According to PBE+D3(BJ), rhombohedral ordered In0.5Ga0.5Se (R3m) has a cell volume per atom of 26.7 Å³ per atom.

At the PBEsol level, monoclinic MgSnO2 (P21/m) shows a formation enthalpy of -1.89 eV per atom.

According to SevenNet-l3i5 (machine-learned potential), the neutral carbon vacancy (V_C) (4-fold site) in rhombohedral Al6C3N2 (R-3m) (33-atom supercell, referenced to the pure elements) has a ΔEf of 1.81 eV.

According to PBE, cubic osmium diselenide(001) surface (Pa-3) (film 11.9 angstroms in thickness) (remark: doubtful: it includes the strain energy of another functional's geometry) has a surface energy σ of 1.12 J/m².

At the r2SCAN level, orthorhombic ordered Mg0.5Zn0.5O(010) surface (Pmc21) (film 11.2 angstroms in thickness) shows a surface energy σ of 1.42 J/m².

At the PBE+D3(BJ) level, a sheet of WMoSe2Te2 (Pmn21) (1 layer) shows a formation enthalpy of -0.20 eV per atom.

At the PBE level, monoclinic Tl3AsSe2S(010) surface (Cm) (film 4.8 angstroms in thickness) shows a conduction band minimum below the vacuum level of 2.56 eV.

According to LDA, hexagonal Mo3RbTe3 (P63/m) has a theoretical HOMO-LUMO gap of 0.000 eV.

At the PET-MAD-S 1.6 (machine-learned potential) level, orthorhombic Ga3As2Sb (Imm2) shows a cell volume per atom of 24.7 Å³ per atom.

At the HSE06@PBE level, orthorhombic hafnium orthosilicate(010) surface (Cmmm) (film 9.8 angstroms in thickness) shows a theoretical E_gap of 2.98 eV. When bulk HfSiO4 (amorphous) is measured, the band gap is 6.0 eV.

According to r2SCAN, monoclinic Ba2GeSe2S2 (P21/m) has a D_calc of 4.551 g/cm^3, an average distance from each atom to its closest neighbor of 2.522 angstrom, a cell length a of 6.799 angstrom, a b of 7.114 angstrom, a lattice constant c of 9.103 angstrom and an interaxial angle β in the conventional cell of 109.4 °.

According to PBEsol, a platinum-on-palladium substitution (Pt_Pd) in cubic palladium ditelluride (Pa-3) (on 1 of 8 sublattice sites) has a cell length a of 6.567 angstrom, an average of the 6 shortest interatomic distances from the doping site of 2.702 angstrom and a relative change in mean atomic volume of 0.104 %.